Calculated properties

Calculations on LiCoO2 (lithium cobalt oxide) (Pna21, no. 33) with r2SCAN+U yield a ΔE vs. competing phases of 152 meV per atom.

Calculations on Ba2TiPoO6 (R-3, no. 148) with PBEsol, harmonic yield a lowest zone-centre optic phonon wavenumber calculated with PBEsol (negative when imaginary) of -22 1/cm, a highest zone-centre vibrational frequency in PBEsol neglecting LO–TO splitting of 724 1/cm, a min ωph(q) over cell-doubling q (PBEsol, < 0 if imaginary) of 16 1/cm, a most negative phonon frequency (PBEsol, 0 if no imaginary modes) of -22 1/cm and an upper edge of the PBEsol phonon spectrum of 724 1/cm.

Calculations on Cs2Pb2Si2O7 (P-3m1, no. 164) with r2SCAN yield a V/N of 18.8 A^3/atom.

With r2SCAN+D4, we obtain for (C5H10PN)(CH2PN) (P1, no. 1) a heat of formation of 0.00 eV per atom.